Computed values

- (0001)-oriented β-Si3N4 covered by NH2 and NH species at respective areal densities of 6.0 and 6.0 per nm², etch step (*N)2(*NH)Ge(NH2) + HF(g) + H2O(g) → (*N)2(*NH)GeF + H2O(g) + NH3(g) (HF replacing NH2, with H2O as the proton's relay; Ge in place of the reacting Si atom), in-plane cell area of 1.50 nm²: HSE06-D3(BJ)//r²SCAN+rVV10 with a ωB97M-V cluster correction (remark: r2SCAN+rVV10 missed its lab check on barriers) activation barrier relative to the adsorbed reactants 0.77 eV, barrier height relative to the separated reactants -0.45 eV, reverse activation energy relative to the adsorbed products 0.83 eV, maximum energy increase from any state to any later state along the reaction path, counting desorption 0.77 eV
- otherwise H-passivated Si(110) surface, reaction Si2H6(g) → Si2H5* + H* (dissociative adsorption) at two bonded surface atoms (bare Si and bare Si), surface supercell of 1.25 nm²: HSE06-D3(BJ)//r²SCAN+rVV10 with a ωB97M-V cluster correction (remark: r2SCAN+rVV10 missed its lab check on barriers) activation barrier relative to the adsorbed state 0.41 eV, transition state energy with respect to the isolated reactants -0.16 eV, ΔE‡_rev 2.30 eV, overall reaction barrier, maximum energy rise from any state to a subsequent state 0.41 eV
- amorphous Si2N2O with surface coverages of 1.7 nm⁻² for NH2, 3.4 nm⁻² for OH and 3.4 nm⁻² for NH, reaction PH3 → PH2* + H* (with the H going to the surface's N or O, opening one of the surface's Si-N bonds), supercell area of 1.18 nm²: rev-vdW-DF2//r²SCAN+rVV10 (remark: r2SCAN+rVV10 missed its lab check on barriers; its edge-sharing tetrahedra may be unusually reactive; one patch of a glass that a learned potential made; the slab has a lower form) activation energy from the adsorbed state 1.77 eV, TS energy relative to separated reactants 1.46 eV
- OH-terminated α-Al2O3(0001) with a bridging-OH coverage of 15.3 per nm², reaction O-H* + SiMe3(NEt2) → O-SiMe3* + HNEt2 (first ligand exchange), surface supercell of 1.37 nm²: ωB97M-V//r²SCAN+rVV10 (remark: r2SCAN+rVV10 missed its lab check on barriers) activation barrier relative to the adsorbed state 2.19 eV, transition state energy with respect to the isolated reactants 1.31 eV, reverse activation energy from the adsorbed products 2.41 eV, energetic span δE, max(E_j − E_i) with state j after state i, desorption included 2.19 eV
- bare platinum(111), reaction HfCp2Cl2 → C10H9Cl2Hf* + H* (by C-H scission; HfCp2Cl2 = dichlorobis(cyclopentadienyl)hafnium), supercell area of 1.07 nm²: RPBE//r²SCAN+rVV10 (remark: r2SCAN+rVV10 missed its lab check on barriers; a lower path may exist; a lower, reacted state exists; its electronic state is in doubt) activation energy from the adsorbed state 0.76 eV
- a-SiO2 surface with OH coverage of 4.1 nm⁻², etch step (*O)2SiF2 + HF(g) + MeOH(g) → (*O)SiF3 + *OH + CH3OH(g) (HF breaking the Si-O back bond, with MeOH as the proton's relay; once the site has reacted with 1 HF), at the silicon atom that originally has 1.57 and 1.58 Å Si-F bonds and 1.60 and 1.61 Å Si-O bonds, losing the 1.61 Å bond, 1.45 nm² per cell: rev-vdW-DF2//r²SCAN+rVV10 (remark: r2SCAN+rVV10 missed its lab check on barriers; a higher saddle may lie on the way; one patch of a glass that a learned potential made; one site of one small amorphous model; the surface is metastable, as it has a lower form) activation barrier relative to the adsorbed reactants 0.60 eV, barrier height relative to the separated reactants -0.98 eV, ΔE‡_rev (from an intermediate) 0.24 eV, maximum energy increase from any state to any later state along the reaction path, counting desorption 0.98 eV
- fluorinated monoclinic HfO2(-111) surface at a F coverage of 18.3 nm⁻², ligand transfer F* + Ga(CH3)3 → CH3* + GaF(CH3)2, which hands CH3 to a top Hf atom (originally bonded to 5 F and 3 O), cell area 1.31 nm²: rev-vdW-DF2//r²SCAN+rVV10 (remark: r2SCAN+rVV10 missed its lab check on barriers; a lower path may exist; the starting site has a lower form; the surface is metastable, as it has a lower form) activation barrier relative to the adsorbed state 0.65 eV, TS energy relative to separated reactants 0.23 eV, reverse activation energy from the adsorbed products 0.08 eV, highest overall barrier between any state and a later state, with the desorption step counted 1.38 eV
- Cl-terminated Ge(001)-(2×1), reaction GeH4(g) + Cl* → H* + GeH3Cl(g) (exchange with a surface group; the two bonds swap partners) at a surface Ge atom, surface supercell of 2.56 nm²: ωB97M-V//r²SCAN+rVV10 (remark: not checked against measurements) activation barrier relative to the adsorbed state 1.27 eV, transition state energy with respect to the isolated reactants 1.11 eV, reverse activation energy from the adsorbed products 1.52 eV, energetic span δE, max(E_j − E_i) with state j after state i, desorption included 1.27 eV
- Si0.5Ge0.5(100)-(2×1), with one H on each dimer atom, etch step (*Ge)2(*GeH)Si(OH) + H2O(g) + H2O(g) → (*Ge)2Si(OH)2 + *GeH2 + H2O(g) (H2O breaking the Si-Ge dimer bond, with a second H2O as the proton's relay), at the Si that starts bonded to O at 1.66, Ge at 2.39, Ge at 2.39 and Ge at 2.46 Å, whose 2.46 Å bond breaks, 1.22 nm² cell: RPBE//r²SCAN+rVV10 (remark: r2SCAN+rVV10 missed its lab check on barriers; one random arrangement of the alloy) activation barrier relative to the adsorbed reactants 1.42 eV, barrier height relative to the separated reactants 1.05 eV, reverse activation energy relative to the adsorbed products 1.34 eV
- fluorinated wurtzite ZnO(10-10), with 11.9 F per nm², ligand transfer F* + TiCl4 → Cl* + TiFCl3, which hands Cl to a top Zn atom (originally bonded to 4 F and 1 O), 1.34 nm² cell: ωB97M-V//r²SCAN+rVV10 (remark: r2SCAN+rVV10 missed its lab check on barriers; a higher saddle may lie on the way; a ligand has nearly transferred in the adsorbed state; a lower path may exist; the barrier may be largely the molecule's release from another site; the saddle covers only part of the step; the surface is metastable, as it has a lower form) activation barrier relative to the adsorbed state 0.90 eV
- amorphous SiBCN with 8% H (modelled as Si28B24N54C8H10), reaction Si-C + H2O → Si-OH + H-C of one molecule with one Si-C bond, at one 1.82 Å bond picked for a low transition state, with the attacked Si bonded to 3 N and 1 C, and the leaving C to 1 B and 2 Si at angles of 106° and 133° to the bond: r²SCAN on r²SCAN+rVV10 geometries (remark: barely checked against measurements; the glass is a bond-switching model; other bonds change too; this glass's gap and easiest reactions may be those of defects; probably about 0.2 eV too low, to judge by coupled cluster on molecules; the attacked bond doesn't fully break) activation energy relative to the molecule's lowest-energy state next to the bond 0.72 eV
- hydroxylated monoclinic ZrO2(-111), with 2.3 terminal OH, 2.3 bridging OH and 2.3 H2O per nm², etch step *Zr + *OH + HF(g) → *Zr-F + H2O(g) (HF turning OH into H2O), in-plane cell area of 1.33 nm²: r²SCAN+rVV10 (remark: not checked against measurements; no saddle was found; the barrier from the intact adsorbed state is unknown) ΔE‡ relative to the initial state of the path 0.00 eV
- clean (110)-oriented RuO2 surface, reaction H2 → H* + H*, supercell area of 1.18 nm²: optB88-vdW//r²SCAN+rVV10 (remark: r2SCAN+rVV10 missed its lab check on barriers; its electronic state is in doubt; r2SCAN+rVV10's magnetism here may be an artefact) activation energy from the adsorbed state 0.38 eV, TS energy relative to separated reactants -0.11 eV
- otherwise hydrogen-covered 4H-SiC(000-1), reaction SiH2Cl2(g) → SiH2Cl* + Cl* (dissociative adsorption) at two neighbouring top atoms (bare C and bare C), surface supercell of 0.98 nm²: rev-vdW-DF2//r²SCAN+rVV10 (remark: r2SCAN+rVV10 missed its lab check on barriers; a barrierless path may exist; a spin crossing wasn't calculated; its electronic state is in doubt) activation barrier relative to the adsorbed state 0.11 eV, transition state energy with respect to the isolated reactants -0.25 eV, ΔE‡_rev 2.72 eV, overall reaction barrier, maximum energy rise from any state to a subsequent state 0.11 eV
- β-ZrF4(100) bearing one additional ZrF4 unit, ligand transfer F* + Al(CH3)3 → CH3* + AlF(CH3)2, which hands CH3 to the added Zr atom (originally bonded to 6 F), cell area 1.54 nm²: HSE06-D3(BJ)//r²SCAN+rVV10 (remark: r2SCAN+rVV10 missed its lab check on barriers; a lower path may exist) activation barrier relative to the adsorbed state 0.60 eV, TS energy relative to separated reactants -0.67 eV, reverse activation energy from the adsorbed products 0.91 eV
- amorphous InGaZnO4 with 6.9 OH per nm², reaction O-Sn(OMe)3* + H2O → O-Sn(OH)(OMe)2* + MeOH (co-reactant's ligand exchange; following O-H* + Sn(OMe)4 → O-Sn(OMe)3* + MeOH; the grafted Sn is bonded to one O and one OH of the surface), 1.16 nm² cell: HSE06-D3(BJ)//r²SCAN+rVV10 (remark: r2SCAN+rVV10 missed its lab check on barriers; a higher saddle may lie on the way; one patch of a glass that a learned potential made; the barrier may be largely the molecule's release from another site) activation barrier relative to the adsorbed state 1.01 eV, transition state energy with respect to the isolated reactants 0.02 eV, reverse activation energy from the adsorbed products 0.70 eV, energetic span δE, max(E_j − E_i) with state j after state i, desorption included 1.20 eV
- bare cobalt(0001), reaction CoCp2 → C10H9Co* + H* (by C-H scission; CoCp2 = bis(cyclopentadienyl)cobalt), supercell area of 0.84 nm²: optB88-vdW//r²SCAN+rVV10 (remark: r2SCAN+rVV10 missed its lab check on barriers; crowded by its periodic images; the adsorbed molecule has a nearly broken bond) activation energy from the adsorbed state 0.37 eV
- Cu2O(100) with 5.6 bridging OH per nm² (a model of copper's native oxide), reaction C4H9S* + H2O → BuSH + OH* at a full inhibitor layer of butanethiol (bound by BuSH + OH* → C4H9S* + H2O; 5.6 per nm²), 1.43 nm² cell: HSE06-D3(BJ)//r²SCAN+rVV10 (remark: r2SCAN+rVV10 missed its lab check on layers' densities and losses) activation energy from the adsorbed state 2.29 eV, TS energy relative to separated reactants 2.16 eV, overall reaction energy, separated reactants to separated products 1.57 eV
- bare Mo(110), reaction Ru(chd)(CO)3 → Ru(chd)(CO)2* + CO* (Ru(chd)(CO)3 = tricarbonyl(1,3-cyclohexadiene)ruthenium), 1.12 nm² cell: optB88-vdW//r²SCAN+rVV10 (remark: r2SCAN+rVV10 missed its lab check on barriers) activation energy from the adsorbed state 0.36 eV, TS energy relative to separated reactants -4.48 eV
- AlN(0001), with NH2 on three in four of the top Al atoms and NH3 on the rest, carrying the product of N-H* + Mo(NtBu)2(NMe2)2 → N-Mo(NtBu)2(NMe2)* + HNMe2, reaction Mo(NtBu)2(NMe2)* + H2 → MoH(NtBu)(NHtBu)(NMe2)*, supercell area of 1.00 nm²: HSE06-D3(BJ)//r²SCAN+rVV10 (remark: not checked against measurements; the polar slab has an unscreened field; the precursor's own reaction is doubtful) activation energy from the adsorbed state 1.89 eV, TS energy relative to separated reactants 1.78 eV, reaction energy from the separated reactants to the adsorbed products 0.57 eV
- amorphous sp²-bonded BN, reaction B-N + NH3 → B-NH2 + H-N of one molecule with one B-N bond, at the bond with the lowest transition state found: rev-vdW-DF2 on r²SCAN+rVV10 geometries (remark: barely checked against measurements; the glass is a bond-switching model; probably about 0.2 eV too low, to judge by coupled cluster on molecules) activation energy relative to the molecule's lowest-energy state next to the bond 0.14 eV
- H-terminated GaN(0001) apart from the reaction site, reaction AlCl3(g) + NH2* → NH(AlCl2)* + HCl(g) (exchange with a surface group; the two bonds swap partners) at a surface Ga atom, θ(H) = 3/4, H adsorbed on a neighbouring Ga atom, in-plane cell area 1.05 nm²: RPBE//r²SCAN+rVV10 (remark: not checked against measurements; no saddle was found; the surface rearranged as it relaxed) activation barrier relative to the adsorbed state 1.85 eV, energetic span δE, max(E_j − E_i) with state j after state i, desorption included 1.90 eV
- bare copper(111), reaction Ru(EtCp)(NC4H4) → Ru(EtCp)* + NC4H4* (Ru(EtCp)(NC4H4) = (ethylcyclopentadienyl)(pyrrolyl)ruthenium), supercell area of 0.88 nm²: rev-vdW-DF2//r²SCAN+rVV10 (remark: r2SCAN+rVV10 missed its lab check on barriers; a lower, reacted state exists; crowded by its periodic images) activation energy from the adsorbed state 1.35 eV
- clean (100)-oriented TiN surface, reaction [C4H9S]* + WF6 → F* + [C4H9S]WF5 at a full inhibitor layer of butanethiol (bound by BuSH → C4H9S* + ½ H2; 5.6 per nm²), supercell area of 1.78 nm²: optB88-vdW//r²SCAN+rVV10 (remark: not checked against measurements; from a constrained structure, not a true saddle; its electronic state is in doubt; the constraint may raise the top; the reference layer relaxed to a lower form; the top may be a constrained point on the way into the layer) activation energy from the adsorbed state 1.78 eV